HSE06 gives Sc4TeSe5 (C2) (+3.6% uniaxial strain along [100]) a theoretical E_gap of 1.7 eV.
MN12-SX gives YbCo2Ga2 intermetallic (I4/mmm, #139) (ε_biax = -3% in the (001) plane, all other strains zero) (remark: 4f levels left out) a theoretical E_gap of 0.0 eV.
HSE06 gives FePt4Zn intermetallic (P4/mmm, #123) a theoretical E_gap of 0.0 eV.
r2SCAN+rVV10 predicts that La2Ag2ZnCd (P-3m1) has a theoretical E_gap of 0.0 eV.
M08-SO gives strontium hafnium oxide (SrHfO3) (Cmcm, #63) a theoretical E_gap of 8.4 eV. In experiments on SrHfO3 (cubic perovskite, Pm-3m), the band gap is 6.1 eV.
HSE06 gives tungsten iron silicide (WFe3Si2) (P4/mmm, #123) a theoretical E_gap of 0.0 eV.
PBE0 gives C18H16Cl2N4O2Se2 (P-1, #2) a theoretical E_gap of 3.8 eV.
HSE06 gives copper chromium selenide (CuCr5Se8) (F-43m, #216) ((001)-plane biaxial strain: -2.4%) a theoretical E_gap of 0.0 eV.